We ran DFT-PBEsol on Ag6InSn (space group P4/mmm) and found that its DOS near E_F (about ±0.4 eV) is 0.323 states/eV per atom.

We ran DFT (LDA) on Y3In2N5 (11-20) (space group R-3m) (d_slab = 3.4 Å) and found that its ionization energy is 4.02 eV.